Computed values

Task: estimate the r²SCAN result for delta-NbNi3.
Answer: longest Ni bond length in the first coordination shell 2.686 Å